When Ca on the C site (CaC) in 4H-SiC (4H polytype, hexagonal (h) C site, charge +3, 1 unpaired electron, Ca relaxed off the site, no free-carrier scattering, 1e20 defects/cm³) is calculated with r2SCAN + T-matrix and Boltzmann transport (remark: this method missed its lab check on dopants that give free carriers; the defect's scattering is probably a little low; leaves out scattering by the defect's spin or reorientation; rough, as its electronic state depends on the k-points), the ⟨τph-def⁻¹⟩ at 2 THz (IFC perturbation only) is 1.2 ns⁻¹, the ⟨τph-def⁻¹⟩ at 3 THz (IFC perturbation only) is 18 ns⁻¹, the ⟨τph-def⁻¹⟩ at 4 THz (IFC perturbation only) is 260 ns⁻¹, the ⟨τph-def⁻¹⟩ at 6 THz (IFC perturbation only) is 150 ns⁻¹, the ⟨τph-def⁻¹⟩ at 8 THz (IFC perturbation only) is 210 ns⁻¹ and the ⟨τph-def⁻¹⟩ at 12 THz (IFC perturbation only) is 180 ns⁻¹.